First-principles data

tetragonal AuY2O4 (space group I4/mmm, no. 139) by PBEsol (remark: doubtful) -> N(E) within ~0.2 eV of EF 0.058 states/eV per atom
tetragonal Al2CoRu (space group P4/mmm, no. 123), +1% uniaxial deformation along [110] by r²SCAN -> N(E) within ~0.2 eV of EF 0.439 states/eV per atom, mean magnitude of the group velocity on the Fermi surface 5.275 10⁵ m/s
Rb (space group Im-3m) by AM05 -> N(E) within ~0.2 eV of EF 0.899 states/eV per atom, mean magnitude of the group velocity on the Fermi surface 7.378 10⁵ m/s, ħω_p (directional average) 3.740 eV, mean ρ0 × λ over crystal directions 25.68 10⁻¹⁶ Ω m²; vs measured: plasma energy = 3.65 eV (from optical plasma edge, core polarisation neglected)
trigonal WPbS3Se (space group P3m1, no. 156), fixed SnWS3Se cell by rev-vdW-DF2 -> N(E) within ~0.2 eV of EF 0.344 states/eV per atom
orthorhombic ordered Ta0.5Nb0.5P (space group Pmm2, no. 25) by LDA -> N(E) within ~0.2 eV of EF 0.189 states/eV per atom
orthorhombic SnCu2P2Cl2 (space group Fmm2, no. 42) by PBE+D3(BJ) -> N(E) within ~0.2 eV of EF 0.332 states/eV per atom
NiAuSn8 (space group C222), -1% biaxial strain in the (001) plane by optB88-vdW -> N(E) within ~0.2 eV of EF 0.372 states/eV per atom
bcc indium by PBE -> N(E) within ~0.2 eV of EF 0.501 states/eV per atom, mean magnitude of the group velocity on the Fermi surface 13.89 10⁵ m/s, single-crystal elastic constant C11 34.17 GPa, single-crystal elastic constant C12 35.14 GPa, single-crystal elastic constant C44 9.20 GPa
WReO6 (space group P4/mmm) by SCAN -> N(E) within ~0.2 eV of EF 0.161 states/eV per atom
In2Al2N3P (space group Pmm2), +1.5% biaxial strain in the (001) plane by LDA -> N(E) within ~0.2 eV of EF 0.069 states/eV per atom
AlBAs2 (space group P-6m2) by r²SCAN+D3(BJ) -> N(E) within ~0.2 eV of EF 0.054 states/eV per atom
rhombohedral Bi3InTe3 (space group R3m, no. 160), +3% (0001) biaxial strain by PBE+D3(BJ) (remark: doubtful: the average over energy may be far from the value at the Fermi level itself, and can even change the other way) -> N(E) within ~0.2 eV of EF 0.514 states/eV per atom
Co3Ni3PdZn (space group P4mm), -1% biaxial strain in the (110) plane by PBEsol -> N(E) within ~0.2 eV of EF 1.207 states/eV per atom, spin polarisation of the electronic states near the Fermi level -73.18 %, maximum atom-resolved spin moment 1.733 μB, strain energy Es 2.020 meV per atom, ⟨σ∥⟩ (tension positive) -2.600 GPa
CsCl-type CuY by PBE -> N(E) within ~0.2 eV of EF 0.601 states/eV per atom, mean magnitude of the group velocity on the Fermi surface 5.691 10⁵ m/s, ħω_p (directional average) 5.070 eV, mean ρ0 × λ over crystal directions 11.54 10⁻¹⁶ Ω m²
orthorhombic Ru3Mo (space group Imm2, no. 44) by LAK -> N(E) within ~0.2 eV of EF 0.808 states/eV per atom, mean magnitude of the group velocity on the Fermi surface 5.136 10⁵ m/s
orthorhombic ordered NiGe0.5Si0.5 (space group Pmn2_1, no. 31), +2% uniaxial deformation along [100] by r²SCAN -> N(E) within ~0.2 eV of EF 0.258 states/eV per atom
Hf2Nb2CN3 (space group Pm), +0.75% biaxial strain in the (001) plane by LDA -> N(E) within ~0.2 eV of EF 0.281 states/eV per atom
rhombohedral WZr2Hf2C5 (space group R-3m, no. 166), -1% (0001) biaxial strain by PBE -> N(E) within ~0.2 eV of EF 0.211 states/eV per atom
trigonal AgCu2F3 (space group P-3m1, no. 164) by PBEsol (remark: doubtful) -> N(E) within ~0.2 eV of EF 0.637 states/eV per atom, spin polarisation of the electronic states near the Fermi level -63.00 %
orthorhombic In3Au3Ti2 (space group Amm2, no. 38), P = 1.5 GPa by PBEsol -> N(E) within ~0.2 eV of EF 0.648 states/eV per atom
trigonal Sn3Ge4C (space group P3m1, no. 156), (10-10) plane strained biaxially by -2.25%, remaining dimensions unchanged by PBE (remark: doubtful) -> N(E) within ~0.2 eV of EF 0.115 states/eV per atom
orthorhombic Sn2CuAg2Ni3 (space group Pmm2, no. 25), (001) plane strained biaxially by +3%, remaining dimensions unchanged by PBEsol -> N(E) within ~0.2 eV of EF 0.543 states/eV per atom, strain energy Es 21.43 meV per atom, ⟨σ∥⟩ (tension positive) 7.414 GPa
cubic InAgLi2 (space group F-43m, no. 216) by vdW-DF-C09 -> N(E) within ~0.2 eV of EF 0.318 states/eV per atom, mean magnitude of the group velocity on the Fermi surface 10.47 10⁵ m/s
tetragonal NbSe2 (niobium diselenide) (space group I4_1/amd, no. 141) by PBE -> N(E) within ~0.2 eV of EF 0.413 states/eV per atom